Simulation summary

Calculations on YNiP (space group P6₃/mmc, no. 194) with TPSS yield an electronic density of states near the Fermi level (within about 0.2 eV) of 0.476 states/eV per atom.
With DFT-r2SCAN, we obtain for MoGeAs (space group P3₂12, no. 153) an electronic density of states near the Fermi level (within about 0.2 eV) of 0.658 states/eV per atom.